Computed values

Q: What does r²SCAN+rVV10 give for hexagonal cesium magnesium triiodide (CsMgI₃) [P6₃/mmc, no. 194]?
A: The energy of formation is -1.48 eV per atom.

Task: estimate the DFT (r2SCAN) result for orthorhombic SnPd₂Ba [Pnma, no. 62].
Answer: volume 24.3 Å³ per atom

Task: estimate the DFT (r2SCAN) result for monoclinic CdPd₂HfMg [C2/m, no. 12].
Answer: density 9.84 g/cm³, energy above competing phases 0 meV/atom, cohesive energy 4.07 eV/atom and states at Fermi level 0.27 per eV per atom

Q: What does DFT-PBEsol give for monoclinic Ti₉Li₂N₁₂ [C2/m, no. 12]?
A: The computed band gap is 0.00 eV.

Q: What does r²SCAN+U+rVV10 give for Ti(OH)4 [Fdd2]?
A: The shear modulus is 51 GPa and the Young's modulus is 124 GPa.

Q: What does DFT (r2SCAN) give for the (10-11) rhombohedral Nb₄TaS₄ surface [R3m, no. 160] (remark: on the first side of (10−11), next to Nb and Ta)?
A: The energy of H2's fragments side by side in r2SCAN is -1.33 eV.

Q: What does DFT (r2SCAN) give for Sc2HfSiO4(AsO4)2 [Imma]?
A: The volume is 11.3 Å³ per atom.

Task: estimate the r²SCAN+U result for tetragonal FeBaO₂ [P4₂/mmc, no. 131].
Answer: largest atomic moment 3.36 μB, magnetisation 0.00 T and lead of parallel spins over the best other order -121.1 meV per magnetic atom

Q: What does DFT (r2SCAN) give for the (2 0 1) tetragonal IrMg₂H₅ surface [P4/nmm, no. 129]?
A: The surface energy is 0.63 J/m².

Task: estimate the r²SCAN+rVV10 result for the (10-10) hexagonal GeSi₄C₅ surface [P6₃mc, no. 186].
Answer: surface energy 2.67 J/m²

Q: What does DFT (r2SCAN) give for Cs2Ba4Sc22Ge6N17 [I4/mmm]?
A: The density is 4.54 g/cm³, the energy above competing phases is 84 meV/atom, the cohesive energy is 5.59 eV/atom and the states at Fermi level is 0.18 per eV per atom.

Task: estimate the DD-r²SCANH with spin-orbit coupling result for tetragonal Ga₃Bi₂La₃O₁₂ [I4₁/acd, no. 142].
Answer: excess of the least direct gap over the band gap by DD-r2SCANH 0.00 eV

Task: estimate the DFT (r2SCAN) result for WC-type zirconium monotelluride.
Answer: shear modulus 58 GPa and Young's modulus 147 GPa

Q: What does hybrid DFT (HSE06) give for monoclinic Ga₃Li₃SiTe₄Se₄ [P2, no. 3]?
A: The computed least direct gap is 2.74 eV and the computed band gap with spin-orbit coupling is 2.52 eV.

Q: What does r²SCAN+D4 give for Li7Pt2Bi3 [P-3m1]?
A: The density is 8.49 g/cm³, the energy above competing phases is 51 meV/atom and the states at Fermi level is 0.27 per eV per atom.

Task: estimate the r²SCAN+rVV10 result for orthorhombic Pd₂LaBa [Pmmn, no. 59].
Answer: energy of formation -0.69 eV per atom